DFT results

Q: What does HSE06 give for tetragonal RbKMg$_{2}$Bi$_{2}$ (P4mm)?
A: The computed energy band gap is 0.9 eV.

Task: estimate the HISS+SOC result for a (101) film of RhAuIn4 (about 7 Å thick ({111} on the underlying cubic axes), with Ga for the outermost In).
Answer: computed energy band gap 0.0 eV

Task: estimate the HSE06 result for a thin film exposing the (11$\bar{2}$0) face of SrGeF (thickness ≈ 8 Å, indices referred to the ordered cell, Sn substituted for the outermost Ge).
Answer: computed energy band gap 0.6 eV

Task: estimate the HSE06 result for triclinic Zn$_{4}$InGaMg$_{2}$ (P$\bar{1}$).
Answer: computed energy band gap 0.0 eV

Task: estimate the HSE06 result for a (110)-oriented surface of tetragonal Mg$_{3}$HfAu$_{4}$ (P4/mmm) (film 9.1 angstroms in thickness).
Answer: computed energy band gap 0.0 eV

Q: What does HSE06@PBE give for a (11$\bar{2}$0)-oriented surface of trigonal AlGaN$_{2}$ (P3m1) (film 6.3 angstroms in thickness)?
A: The computed energy band gap is 3.5 eV.

Q: What does HSE06 give for K3RbCu2Au2Cl4Br8 (P-4m2) (remark: doubtful: two programs disagree under PBEsol)?
A: The computed energy band gap is 1.1 eV.

Task: estimate the HSE06+D3(BJ) result for an ultrathin sheet of orthorhombic OsOCl$_{2}$ (Immm) (1-layer slab).
Answer: computed energy band gap 0.0 eV

Q: What does HSE12s give for a (110)-oriented surface of tetragonal YScRhPt (P4mm) (film 11.7 angstroms in thickness)?
A: The computed energy band gap is 0.0 eV.

Task: estimate the HSE06 result for a (001)-oriented surface of orthorhombic V$_{2}$Pt (Fmmm) (film 17.6 angstroms in thickness).
Answer: computed energy band gap 0.0 eV

Q: What does HSEsol give for a (100)-oriented surface of monoclinic Au$_{4}$Ag$_{3}$In$_{2}$ (C2/m) (film 8.8 angstroms in thickness)?
A: The computed energy band gap is 0.0 eV.

Task: estimate the HISS result for a (11$\bar{2}$0)-oriented surface of trigonal LiBaInCl$_{6}$ (P312) (film 9.9 angstroms in thickness).
Answer: computed energy band gap 5.3 eV

Task: estimate the HSE06 result for orthorhombic AuBiOSe (Cmme).
Answer: computed energy band gap 0.4 eV

Q: What does HSE06 give for a (001)-oriented surface of monoclinic Ta$_{2}$V$_{2}$C$_{3}$ (C2/m) (film 14.9 angstroms in thickness)?
A: The computed energy band gap is 0.0 eV.

Q: What does HSE06 give for Ga4SSeTe4 (No. 8)?
A: The computed energy band gap is 2.2 eV.

Q: What does HSE06 give for a (100)-oriented surface of tetragonal Ti$_{6}$C$_{2}$N (P4$_{2}$/mnm) (film 7.4 angstroms in thickness)?
A: The computed energy band gap is 0.0 eV.